Calculated properties

crystal; symmetry; system; method; remark; result
PdYMg; -; (001) slab, ca. 13 Å thick, in the ordered crystal's own setting, outermost Y sites occupied by Yb; r²SCAN; -; work function 2.91 eV
NbFrF6; R-3; (11-20) surface, 8.1-Å-thick slab; GGA-PBEsol; -; "mean distance to the nearest neighbour 2.051 Å; distance between the film's outermost nuclei 6.937 Å; shortest distance between two atoms 1.884 Å"
SnGe2SiS8; P2; -; revPBE0; -; calculated band gap 4.44 eV
Ga4Ca; I4/mmm; (100) surface, 6.5-Å-thick slab; BEEF-vdW; -; work function 4.26 eV
Al2CuRu3; P-3m1; (10-10) surface, 7.3-Å-thick slab; GGA-PBEsol; -; work function 4.74 eV
Au2CaSr2; P4/mbm; Sc at the Ca position, 1 out of 6; r²SCAN; -; substitution energy 0.59 eV
TaCo5Al4; P4/mmm; -; GGA-PBEsol; -; "elastic constant C33 326.2 GPa; elastic constant C44 137.9 GPa; Poisson's ratio (Hill average) 0.252; longitudinal speed of sound in a polycrystal 6.586 km/s; transverse speed of sound in a polycrystal 3.792 km/s; elastic Debye temperature 550.7 K"
CsCl-type CoSi; Pm-3m; Li at the Si position, 1 out of 16; HSE; doubtful; substitution energy -1.68 eV